Calculated properties

With DFT-LDA, we obtain for GaZrCN [R3m] a calculated direct band gap of 1.856 eV.
With HSE06 hybrid DFT, we obtain for Ba₅SrTe₂Se₄ [C2/m] a calculated direct band gap of 2.570 eV.